Simulation summary

We ran r2SCAN meta-GGA on Ni7InGe2 in I4/mmm and found that its mean net atomic charge of Ni from Bader analysis is -0.10 e, its mean net atomic charge of In from Bader analysis is 0.50 e and its mean net atomic charge of Ge from Bader analysis is 0.08 e.